Simulation summary

Q: What does SOGGA give for the (0001) Co₃Ga₂Al₂ surface in R-3m (19.2 Å film)?
A: The work function is 4.81 eV.

Task: estimate the r2SCAN result for the (001) Ta₃GeSi₅ surface in C2 (6.6 Å film).
Answer: work function 4.24 eV